Simulation summary

- hexagonal Sc2TeSe(11-20) surface (P-6m2, hexagonal), 5.8 Å thick layer: r²SCAN+SOC workfunction 3.23 eV
- monoclinic Ni5FeMn4(110) surface (C2/m, monoclinic), 7.7 Å thick layer: PBEsol workfunction 4.33 eV
- MgIrP (Pnma), (100) surface, 9.5 Å film: PBEsol theoretical VBM–CBM gap 0.00 eV
- triclinic VNICl3 (P-1, triclinic): r²SCAN+D3(BJ) (remark: doubtful) directionally averaged hole effective mass (harmonic mean) 1.925 m₀
- tetragonal Nb9Ta(110) surface (P4/mmm, tetragonal), 9.2 Å thick layer: HSE12s workfunction 4.74 eV
- Sr4SnO6 (R-3c), Bi substituting for Sn, 1 in 4: r2SCAN substitution energy E_sub 3.19 eV
- hexagonal ScYCS (P6_3mc, hexagonal), Si_C defect, sublattice concentration 1/8: r²SCAN+D3(BJ)-ATM theoretical gap between the highest occupied and lowest unoccupied levels 0.000 eV
- monoclinic VTi2Se6 (C2/m, monoclinic): HSE06+D3(BJ) (remark: doubtful: it includes the strain energy of another functional's geometry) heat of formation -1.09 eV/atom